Calculated properties

crystal, symmetry, theory, result
KHgBrF2, No. 11, r2SCAN+rVV10, conduction-band effective mass at 6° from the a axis 0.39 m_0; b-axis electron effective mass 0.64 m_0; effective mass of electrons at an angle of 6° to the normal of the ab plane 0.90 m_0
LuSc(BO3)2, No. 148, r²SCAN, me* in the ab plane 2.0 m_0; effective mass of electrons along the crystallographic c axis 2.7 m_0
CuMg2Ta2O8, No. 15, r²SCAN, effective mass of electrons along the crystallographic c axis 2.5 m_0; b-axis electron effective mass 4.2 m_0; electron effective mass perpendicular to the bc plane 34 m_0
Ca2Al2Se5, No. 164, r2SCAN+rVV10, me* in the ab plane 0.19 m_0; effective mass of electrons along the crystallographic c axis 0.51 m_0
Ra2Cu2US5, No. 12, r²SCAN, b-axis electron effective mass 2.8 m_0
Ni(OH)Cl, No. 160, r2SCAN+U+rVV10, me* in the ab plane 3.5 m_0
YAlCO, R-3m, r²SCAN, me* in the ab plane 0.30 m_0; effective mass of electrons along the crystallographic c axis 3.5 m_0
C15H15N3O5S, No. 2, r2SCAN+rVV10, conduction-band effective mass at 9° from the a axis 9.7 m_0; effective mass of electrons at an angle of 10° to the normal of the ab plane 41 m_0
Co2RhS4, No. 74, r²SCAN, electron effective mass along a 0.73 m_0; effective mass of electrons along the crystallographic c axis 0.92 m_0; b-axis electron effective mass 1.7 m_0
CaTe2F10, No. 15, r2SCAN+rVV10, electron mass in a direction 17° away from the perpendicular to the b–c plane 1.1 m_0; b-axis electron effective mass 1.5 m_0; effective mass of electrons at an angle of 17° to the crystallographic c axis 3.4 m_0
CdBeSe2, No. 115, r²SCAN, me* in the ab plane 0.17 m_0; effective mass of electrons along the crystallographic c axis 0.21 m_0
gamma-manganese sulfide, -, r²SCAN, me* in the ab plane 1.5 m_0; effective mass of electrons along the crystallographic c axis 5.4 m_0
Rb2LaPrO4, No. 10, r²SCAN, effective mass of electrons at an angle of 2° to the crystallographic c axis 0.64 m_0; electron mass in a direction 2° away from the perpendicular to the b–c plane 0.72 m_0; b-axis electron effective mass 0.73 m_0
NaWF6, No. 12, r2SCAN+U, electron mass in a direction 12° away from the perpendicular to the b–c plane 19 m_0; b-axis electron effective mass 21 m_0; effective mass of electrons at an angle of 12° to the crystallographic c axis 41 m_0
Cs3Li2ScBr8, P-3m1, r2SCAN+rVV10, me* in the ab plane 4.1 m_0
Sr2La3PaN6, No. 12, r²SCAN, conduction-band effective mass at 11° from the a axis 0.46 m_0; effective mass of electrons at an angle of 11° to the normal of the ab plane 0.62 m_0; b-axis electron effective mass 1.4 m_0
Ag2TcF6, No. 136, r²SCAN, me* in the ab plane 7.5 m_0; effective mass of electrons along the crystallographic c axis 2.7 m_0
Tl2PmSmSe4, No. 10, r2SCAN+rVV10, b-axis electron effective mass 0.55 m_0; electron effective mass along a 0.56 m_0; effective mass of electrons along the ab-plane normal 5.3 m_0
AgCd3Cl8, C2/m, r2SCAN+rVV10, electron effective mass perpendicular to the bc plane 1.6 m_0; b-axis electron effective mass 2.6 m_0; effective mass of electrons along the crystallographic c axis 3.0 m_0
RaYbSi4N7, No. 186, r²SCAN, me* in the ab plane 26 m_0
K3V2Cl7, I4/mmm, r2SCAN+U+rVV10, me* in the ab plane 0.95 m_0
LaTmS3, Pnma, r²SCAN, b-axis electron effective mass 0.38 m_0; electron effective mass along a 0.53 m_0; effective mass of electrons along the crystallographic c axis 0.56 m_0
schaurteite (Ca3Ge(SO4)2(OH)6·3H2O), -, r²SCAN, me* in the ab plane 0.57 m_0; effective mass of electrons along the crystallographic c axis 0.52 m_0
gadolinium niobate, No. 88, r²SCAN, me* in the ab plane 2.6 m_0; effective mass of electrons along the crystallographic c axis 31 m_0
Sn(PO4)F, No. 62, r²SCAN, b-axis electron effective mass 0.36 m_0; electron effective mass along a 0.54 m_0; effective mass of electrons along the crystallographic c axis 0.64 m_0
K7O2I2Cl, No. 139, r2SCAN+rVV10, me* in the ab plane 0.40 m_0; effective mass of electrons along the crystallographic c axis 0.44 m_0
HoB6O9(OH)3, No. 161, r²SCAN, me* in the ab plane 0.69 m_0; effective mass of electrons along the crystallographic c axis 0.83 m_0
NaNpBr5, No. 15, r2SCAN+rVV10, electron mass 9° off the [101] direction 7.7 m_0; b-axis electron effective mass 30 m_0; electron mass 5° off the [10−1] direction 38 m_0
Zr2CoIrBi2, Pm, r²SCAN, electron effective mass along a 1.1 m_0; b-axis electron effective mass 2.0 m_0
ordered Cs1.5K0.5CoCl4, No. 164, r2SCAN+U+rVV10, me* in the ab plane 32 m_0; effective mass of electrons along the crystallographic c axis 18 m_0
CsHgAsCl6, No. 149, r2SCAN+rVV10, me* in the ab plane 1.3 m_0; effective mass of electrons along the crystallographic c axis 1.8 m_0
Cm3NbO7, No. 63, r²SCAN, effective mass of electrons along the crystallographic c axis 0.94 m_0; b-axis electron effective mass 2.6 m_0; electron effective mass along a 4.8 m_0